Calculated properties

According to BLYP, a neutral Pt vacancy (site 2 of 3) in Mg3RhPt2 (space group P-3m1) (48-atom cell) has a density of states within about 0.4 eV of the Fermi level of 0.274 states/eV per atom.

At the DFT (r2SCAN) level, a (10-10)-oriented Ta4Nb5 surface (space group P-3m1) (t_film = 4.0 Å) shows a work function of 3.94 eV.

At the hybrid DFT (HSE06) level, the (010) surface of Ca2LaIr (space group Pnma) (9.6 Å film) shows a density of states within about 0.2 eV of the Fermi level of 0.708 states/eV per atom.

At the HISS level, a (11-20)-oriented CoCu6Al surface (space group R-3m) (t_film = 4.0 Å) shows a density of states within about 0.2 eV of the Fermi level of 0.295 states/eV per atom, a spin polarisation near the Fermi level of -10.49 % and a largest spin moment on one atom of 1.912 μB.